Within r2SCAN, strontium substituting for zinc in B4 ZnO (uncharged) is found to have a smallest eigenvalue of the on-site force-constant matrix of Sr of 10.8 eV/Å², an intermediate principal value of the onsite force-constant tensor Φii of the strontium atom of 12.6 eV/Å² and a Sr self-force constant along the stiffest principal axis of 12.6 eV/Å².